Compound & Space group & Functional & Bulk modulus B_0 [GPa] \\
\hline
AlNi₅ & C2/m & DFT-r2SCAN & 204 \\
LaPdPt₄ & P6̄m2 & DFT-r2SCAN & 185 \\
FeRu₄V₃ & R3̄m & DFT-r2SCAN & 253 \\
AuBrF₆ & P2₁ & r2SCAN+rVV10 & 17 \\
CaGaRhSr & R3m & r2SCAN+rVV10 & 32 \\
CuRhY & Cmcm & DFT-r2SCAN & 120 \\
CuLa₄O₇ & C2/m & DFT-r2SCAN & 128 \\
C₁₂H₃₄Gd₂N₂O₂₆P₄ & P1̄ & r2SCAN+rVV10 & 32 \\
VPtGe & P21/m & DFT-r2SCAN & 169 \\
Y6Pt2Te3Se & C2/m & r2SCAN+rVV10 & 69 \\
Ca₂LaScSe₄ & P2/m & r2SCAN+rVV10 & 66 \\
CrUSe3 & Pnma & DFT-r2SCAN & 71 \\
HfSn₆V₆ & P6/mmm & DFT-r2SCAN & 113 \\
LaMg₂Y₃ & P4/mmm & DFT-r2SCAN & 37 \\
Sr2Sc4As3O2 & I4/mmm & DFT-r2SCAN & 79 \\
InSTe & P2₁/c & r2SCAN+rVV10 & 37 \\